{"formula": "Al4 Co3 Cu1", "sg": "No. 10", "case": "uniaxially strained by +1.2% along [001]", "xc": "DFT-PBEsol", "atomic volume [Å^3/atom]": 12.0}
{"formula": "Mn2 Ni4 Pd1 Pt1", "sg": "No. 25", "xc": "rMS-RPBEl", "magnetic moment [μB per atom]": 1.33}
{"formula": "Co3 Fe1", "sg": "No. 59", "xc": "SevenNet-l3i5 (machine-learned potential)", "E_form [eV per atom]": -0.08}
{"formula": "C6H4BClF3PO2", "sg": "No. 15", "xc": "N12-SX", "calculated band gap [eV]": 4.17}